{"formula": "TaSi4Ge5", "sg": "I-4m2", "xc": "DFT (PBE)", "remark": "doubtful: it includes the strain energy of another functional's geometry", "heat of formation [eV atom⁻¹]": 0.31}
{"formula": "HfNb2TaC4", "sg": "R3m", "xc": "PET-OMat-S (machine-learned potential)", "heat of formation [eV atom⁻¹]": -0.70}
{"formula": "Zn₅BeS₅Te", "sg": "P3m1, trigonal", "xc": "MACE-MPA-0 (machine-learned potential)", "heat of formation [eV atom⁻¹]": -0.75}
{"formula": "NaF", "sg": "P6₃/mmc, hexagonal", "xc": "DFT-LDA", "heat of formation [eV atom⁻¹]": -2.81, "experimental value": "NaF (Fm-3m): formation enthalpy -574 kJ/mol (298 K)"}
{"formula": "InAu₃Sb", "sg": "P2/m, monoclinic", "xc": "DFT (PBEsol)", "heat of formation [eV atom⁻¹]": -0.07}
{"formula": "Nb2CS MAX phase", "sg": "P63/mmc", "xc": "DFT-LDA", "remark": "doubtful: it includes the strain energy of another functional's geometry", "heat of formation [eV atom⁻¹]": -1.05}
{"formula": "NiIrSi₄", "sg": "R3̄m, rhombohedral", "xc": "r2SCAN+rVV10", "heat of formation [eV atom⁻¹]": -0.44}
{"formula": "CdZn2S2Se", "sg": "P3m1", "xc": "DFT (PBEsol)", "heat of formation [eV atom⁻¹]": -0.69}
{"formula": "Zr₂CaSrO₆", "sg": "Imm2, orthorhombic", "xc": "r2SCAN meta-GGA", "heat of formation [eV atom⁻¹]": -3.62}
{"formula": "Ta₃NbSi₄", "sg": "Pmmm, orthorhombic", "xc": "DFT-LDA", "remark": "doubtful: it includes the strain energy of another functional's geometry", "heat of formation [eV atom⁻¹]": -0.32}
{"formula": "InSc₄N₅", "sg": "R3̄m, rhombohedral", "xc": "MACE-MPA-0+D3(BJ) (machine-learned potential)", "heat of formation [eV atom⁻¹]": -1.66}
{"formula": "Ga2TeSe", "sg": "P63mc", "xc": "PET-OMAD-S+D3(BJ) (machine-learned potential)", "heat of formation [eV atom⁻¹]": -0.36}